DFT results

We ran LAK on r2SCAN geometries on a Zn atom (bonded to 4 O; 3.67 Å from the defect) at an O vacancy holding two H (charge 0; as two H on metals; the missing O was bonded to 4 Zn; nearest metals Zn at 1.8 Å, Zn at 2.1 Å, Zn at 2.4 Å, Zn at 2.8 Å and Ga at 3.4 Å) in amorphous In-Ga-Zn oxide (In:Ga:Zn = 1:3:6) (remark: such values missed their lab check; a learned potential made the glass) and found that its nuclear quadrupole coupling constant C_Q of ⁶⁷Zn is 27.9 MHz.
We ran LAK on r2SCAN geometries on a Zn atom (bonded to 5 O and 1 H; to 6 O without the defect; 1.72 Å from the defect) at interstitial H (charge -1; as H on metal; nearest metals Zn at 1.7 Å, Zn at 1.7 Å, Zn at 2.6 Å, Zn at 2.7 Å and Zn at 2.9 Å) in amorphous In-Zn oxide (In:Zn = 1:2) (remark: such values missed their lab check; a learned potential made the glass; usually not the lowest form at this charge; includes a lasting rearrangement of the glass) and found that its nuclear quadrupole coupling constant C_Q of ⁶⁷Zn is -23.3 MHz.
When a Zn atom (bonded to 4 O; 3.19 Å from the defect) at interstitial H (charge +1; as a hydroxyl; nearest metals Zn at 2.2 Å, Zn at 2.3 Å, Zn at 2.5 Å, Zn at 2.8 Å and Zn at 2.9 Å) in amorphous oxide of In and Zn in the atomic ratio 1:5 is calculated with r2SCAN (remark: such values missed their lab check; a learned potential made the glass; the sign means little, as η is near 1), the nuclear quadrupole coupling constant C_Q of ⁶⁷Zn is 10.6 MHz and the EFG asymmetry parameter η is 0.98.
When a Zn atom (neighbours O at 1.97, 2.01 and 2.07 Å; H at 1.62 Å; nearest metal Zn at 2.82 Å; 1.62 Å from the defect) at interstitial H (charge -1; as H on metal; nearest metals Zn at 1.6 Å, Zn at 1.7 Å, Zn at 2.5 Å, Zn at 3.0 Å and Ga at 3.0 Å) in amorphous oxide of Ga and Zn in the atomic ratio 1:5 is calculated with r2SCAN (remark: such values missed their lab check; a learned potential made the glass; usually not the lowest form at this charge; includes a lasting rearrangement of the glass), the nuclear quadrupole coupling constant C_Q of ⁶⁷Zn is -16.7 MHz and the EFG asymmetry parameter η is 0.73.
We ran r2SCAN on a Zn atom (neighbours O at 1.91, 1.95 and 2.04 Å; H at 1.60 Å; nearest metal Zn at 2.69 Å; 1.6 Å from the defect) at interstitial H (charge -1; as H on metal; nearest metals Zn at 1.6 Å, Zn at 1.7 Å, Ga at 2.8 Å, Ga at 3.3 Å and Zn at 3.4 Å) in amorphous oxide of Ga and Zn in the atomic ratio 1:1 (remark: such values missed their lab check; a learned potential made the glass; usually not the lowest form at this charge; includes a lasting rearrangement of the glass) and found that its nuclear quadrupole coupling constant C_Q of ⁶⁷Zn is 25.9 MHz and its EFG asymmetry parameter η is 0.10.
When a Zn atom (neighbours O at 1.97, 1.98 and 1.98 Å; H at 1.59 Å; nearest metal Zn at 2.84 Å; 1.59 Å from the defect) at an O vacancy with one H 2.5 Å away (charge -1; as H on metal; the missing O was bonded to 2 In and 2 Zn; the metals nearest to the vacant site are In at 1.6 Å, In at 1.9 Å, In at 2.5 Å, Zn at 2.5 Å and Zn at 2.8 Å) in a-InGaZnO (In:Ga:Zn = 5:1:6) is calculated with HSE06 on r2SCAN geometries (remark: such values missed their lab check; a learned potential made the glass; it may ionize in a larger cell; metals trap two of the electrons, and in HSE06 such forms are almost never as stable as charge +1; includes a lasting rearrangement of the glass), the nuclear quadrupole coupling constant C_Q of ⁶⁷Zn is 12.5 MHz and the EFG asymmetry parameter η is 0.07.
When a Zn atom (bonded to 4 O at 1.92 to 2.02 Å) in amorphous In-Ga-Zn oxide (In:Ga:Zn = 2:1:3) (defect-free, quenched sample 3) is calculated with LAK on r2SCAN geometries (remark: such values missed their lab check; a learned potential made the glass), the nuclear quadrupole coupling constant C_Q of ⁶⁷Zn is 17.8 MHz.
When a Zn atom (neighbours O at 1.97, 1.98 and 2.00 Å; H at 1.61 Å; nearest metal Zn at 2.82 Å; 1.61 Å from the defect) at an O vacancy holding one H (charge +1; as H on metal; the missing O was bonded to 1 In and 3 Zn; nearest metals Zn at 1.7 Å, Zn at 2.2 Å, In at 2.2 Å, Zn at 2.5 Å and Zn at 3.2 Å) in amorphous oxide of In and Zn in the atomic ratio 1:3 is calculated with LAK on r2SCAN geometries (remark: such values missed their lab check; a learned potential made the glass), the nuclear quadrupole coupling constant C_Q of ⁶⁷Zn is 20.9 MHz and the EFG asymmetry parameter η is 0.54.
We ran r2SCAN on a Zn atom (bonded to 3 O and 1 H; to 4 O without the defect; 1.65 Å from the defect) at an O vacancy holding one H (charge -1; as H on metal; the missing O was bonded to 2 In and 2 Zn; nearest metals Zn at 1.8 Å, Zn at 2.0 Å, In at 2.1 Å, In at 2.6 Å and Zn at 3.8 Å) in InGaZnO4 in the amorphous phase (remark: such values missed their lab check; a learned potential made the glass; it may ionize in a larger cell; metals trap two of the electrons, and in HSE06 such forms are almost never as stable as charge +1; the sign means little, as η is near 1) and found that its nuclear quadrupole coupling constant C_Q of ⁶⁷Zn is 20.4 MHz and its EFG asymmetry parameter η is 0.95.